optB88-vdW//r2SCAN+rVV10 predicts that the reaction [C6H15O3Si]* + RuCp2 → C5H5* + [C6H15O3Si]Ru(C5H5)* (RuCp2 = bis(cyclopentadienyl)ruthenium) at a full inhibitor layer of trimethoxy(propyl)silane (bound by Si(nPr)(OMe)3 → SiC6H15O3* + ½ H2; 1.9 per nm²) on clean (0001) surface of ruthenium (slab cell with a surface area of 1.57 nm²) (remark: not checked against measurements; a structure isn't fully relaxed; from a constrained structure, not a true saddle) has an apparent activation energy relative to the separated reactants of 3.73 eV and an activation energy E_a referenced to the adsorbed state of 4.59 eV.
rev-vdW-DF2//r2SCAN+rVV10 predicts that the reaction HfCl4 → HfCl3* + Cl* at a full inhibitor layer of butyl(dimethylamino)dimethylsilane (bound by SiMe2(nBu)(NMe2) → SiC8H20N* + ½ H2; 2.0 per nm²), less one molecule per cell, on clean (110) surface of tungsten (slab cell with a surface area of 1.48 nm²) (remark: not checked against measurements; the top may be a constrained point on the way into the layer) has an apparent activation energy relative to the separated reactants of -0.38 eV and a change in transition-state energy due to the inhibitor (inhibited − uninhibited, most favorable site on each) of 2.24 eV.
rev-vdW-DF2//r2SCAN+rVV10 predicts that the reaction O-H* + AlCl3 → O-AlCl2* + HCl on amorphous SiO2 with 4.1 OH/nm² (slab cell with a surface area of 1.45 nm²) (remark: r2SCAN+rVV10 missed its lab check on barriers; one patch of a glass that a learned potential made; the slab has a lower form) has an apparent activation energy relative to the separated reactants of -0.98 eV.
r2SCAN+rVV10 gives the reaction O-H* + Mo(NMe2)4 → O-Mo(NMe2)3* + HNMe2 (Mo(NMe2)4 = tetrakis(dimethylamido)molybdenum) at a full inhibitor layer of acetylacetone (enol) (bound by Hacac + OH* → C5H7O2* + H2O; 3.6 per nm²) on amorphous Al2O3 with 7.2 OH per nm² (1.11 nm² cell) (remark: not checked against measurements; a surface atom is drawn up, over an unknown barrier; an unconfirmed saddle; one patch of a glass that a learned potential made; the slab has a lower form) an apparent activation energy relative to the separated reactants of 2.57 eV, an activation energy E_a referenced to the adsorbed state of 3.21 eV and a change in transition-state energy due to the inhibitor (inhibited − uninhibited, most favorable site on each) of 3.72 eV.
HSE06-D3(BJ)//r2SCAN+rVV10 gives the reaction N-H* + MoCl5 → N-MoCl4* + HCl at a full inhibitor layer of CF3COOH (bound by CF3COOH + NH2* → C2O2F3* + NH3; 3.4 per nm²), less one molecule per cell, on a-Si3N4 with an areal density of 4.3 per nm² for NH2 and 4.3 per nm² for NH (slab cell with a surface area of 1.16 nm²) (remark: not checked against measurements; its edge-sharing tetrahedra may be unusually reactive; one patch of a glass that a learned potential made; the slab has a lower form) an apparent activation energy relative to the separated reactants of 0.20 eV, an activation energy E_a referenced to the adsorbed state of 1.34 eV, a change in transition-state energy due to the inhibitor (inhibited − uninhibited, most favorable site on each) of 1.47 eV, a final-state energy with products adsorbed, relative to reactants at infinite separation of -0.06 eV and a reaction energy from the separated reactants to the separated products of -0.15 eV.
ωB97M-V//r2SCAN+rVV10 predicts that the reaction [C5H7O2]* + Hf(OtBu)4 → OtBu* + [C5H7O2]Hf(OtBu)3* (Hf(OtBu)4 = tetrakis(tert-butoxo)hafnium) at a full inhibitor layer of acetylacetone (enol) (bound by Hacac + OH* → C5H7O2* + H2O; 3.3 per nm²), less one molecule per cell, on amorphous HfO2 with 6.7 OH per nm² (1.19 nm² cell) (remark: not checked against measurements; an unconfirmed saddle; one patch of a glass that a learned potential made) has an apparent activation energy relative to the separated reactants of 0.80 eV.